Computed values

With r2SCAN on HSE06 geometries, we obtain for a pair made of a Mo-on-In substitution and a F interstitial (Mo(In)–F(i)) in bixbyite indium sesquioxide (charge +1, spin 1/2, on the In site with 6 O at a mean 2.19 Å, about C1 symmetry, nucleus: In with 6 O at 2.17 to 2.31 Å, 3.75 Å from the atom with the most spin) an e²Qq/h of ¹¹⁵In of 171 MHz and a site spin magnetisation (Voronoi-cell integration) of 0.005 electrons.
Calculations on W on In's site next to a vacancy of In in InGaZnO4 [P2/m] (Ga and Zn ordered in rows, charge +1, spin 1/2, on the In site with 6 O at a mean 2.19 Å and the In site with 6 O at a mean 2.19 Å, about C1 symmetry, nucleus: In with 6 O at 2.07 to 2.47 Å, 4.05 Å from the atom with the most spin) with DD-PBE0 on HSE06 geometries yield an e²Qq/h of ¹¹⁵In of -248 MHz and a site spin magnetisation (Voronoi-cell integration) of 0.000 electrons.